First-principles data

Crystal & Symmetry & Case & Functional & Remark & Result \\
\hline
trigonal ZrTiS$_4$ (zirconium titanium sulfide) & P$\bar{3}$m1 & -0.75% biaxial strain in the (0001) plane & PBEsol on HSE06 bands + spin-orbit coupling & doubtful & hole mobility at 300 K (in the strained plane, on average) 20.80 cm²/(V s) \\
hexagonal CaAu$_2$Ga$_3$ intermetallic & P6/mmm & - & PET-MAD-S 1.6 (machine-learned potential) & - & bulk modulus 72 GPa \\
trigonal InGaPSb & P3m1 & -3% biaxial strain in the (0001) plane & DFT-r2SCAN & - & strain normal to the (0001) plane 1.546 % \\
Ca2LaAgF8 & I4/mmm & - & DFT-PBEsol & - & shear modulus (Hill average) 30.04 GPa; Young's modulus (Hill average) 80.17 GPa; elastic constant C11 125.8 GPa; elastic constant C12 49.60 GPa; elastic constant C13 57.28 GPa \\
Hf2TiS4Se2 & P3m1 & - & TASK & - & hole mass (harmonic mean over directions) 0.249 m_e \\
monoclinic Sb$_3$AsS$_2$Se$_4$ & Cm & - & PET-OMat-S+D3(BJ) (machine-learned potential) & - & bulk modulus 35 GPa \\
tetragonal TaAl$_4$ intermetallic & I4/m & - & MACE-MPA-0 (machine-learned potential) & - & volume 16 Å³/atom \\
SeO2 & P42/mbc & +2.25% shear strain between [110] and [001] & GW (G0W0 from r²SCAN) & - & calculated smallest direct gap 5.822 eV \\
rhombohedral SrBaNBr & R$\bar{3}$m & - & DFT-r2SCAN & - & density 4.936 g/cm³; mean distance to the nearest neighbour 2.863 Å; lattice constant a 4.027 Å; lattice constant c 45.84 Å; mean distance from the Ba site to its 3 nearest neighbours 2.763 Å \\
orthorhombic Ga$_2$AlAs$_3$ (gallium aluminum arsenide) & Cmc2$_1$ & - & DFT-r2SCAN & - & hole mass (harmonic mean over directions) 0.214 m_e \\
monoclinic Cd$_3$HgSe$_3$Te & Cm & - & AM05 & - & volume 30 Å³/atom \\
BiSbAs2 & R3m & -0.5% uniaxial strain along [1-100] & DFT (LDA) & - & density of states within about 0.2 eV of the Fermi level 0.215 states/eV per atom; energy relative to the unstrained cell 0.166 meV/atom; uniaxial stress, positive in tension -0.372 GPa \\
monoclinic TaWGe$_2$Si$_2$ & C2/m & - & HISS & - & density of states within about 0.2 eV of the Fermi level 0.192 states/eV per atom \\
orthorhombic Mg$_2$Cu$_3$Zn$_3$ intermetallic & Amm2 & - & PET-MAD-S 1.6 (machine-learned potential) & - & bulk modulus 88 GPa \\
Au3Ag3Sn2 & P-6m2 & - & SevenNet-l3i5 (machine-learned potential) & - & shear modulus (Hill average) 6.64 GPa; Young's modulus (Hill average) 19.43 GPa; elastic constant C11 85.47 GPa; elastic constant C12 79.96 GPa; elastic constant C13 83.87 GPa; elastic constant C33 125.2 GPa \\
tetragonal Mg$_2$Y$_2$CuAu$_3$ intermetallic & I4mm & - & r²SCAN+SOC & - & volume 20 Å³/atom \\